compound; system; functional; remark; result
amorphous In-Ga-Zn oxide (In:Ga:Zn = 3:1:1); O atom (neighbours Ga at 1.83 Å (which has 4 O), Zn at 1.95 Å (4 O), In at 2.08 Å (5 O)), defect-free, quenched sample 8, 1 eV broadening, energy scale calibrated to ZnO's measured peak; LAK with a full core hole on r2SCAN geometries; "such values missed their lab check; a learned potential made the glass"; "oxygen K-edge photoabsorption onset (defined by σ reaching 0.25 Mb) 532.03 eV; center of gravity of the O K-edge absorption from 528 to 548 eV 538.68 eV; O K-edge NEXAFS peak position (1st of 4) 533.8 eV; energy of the 2nd of 4 peaks in the O K-edge XANES 535.5 eV; O K-edge XAS peak energy E_peak (3rd of 4) 540.8 eV; X-ray absorption peak energy Ep (O K edge, 4th of 4 peaks) 543.9 eV"
otherwise unpassivated Ge(001)-(2×1); "reaction SiHCl2* → SiHCl* + Cl* (decomposition of an adsorbed fragment; the group's Cl moves to a surface Ge atom that is three or more bonds from its site, and its Si atom bonds to a surface Ge atom that is two bonds from its site) at the two atoms of one dimer (Ge-SiHCl2 and Ge-H), 2.56 nm² cell"; transition-state theory on RPBE//r2SCAN+rVV10; "r2SCAN+rVV10 missed its lab check on barriers; a state with two lone dangling bonds may have a lower, spin-polarized form; the reference surface relaxed to a lower form"; "log10 k (k in s⁻¹) at 300 °C 2.5; log10 k (k in s⁻¹) at 400 °C 4.0; log10 k (k in s⁻¹) at 500 °C 5.2"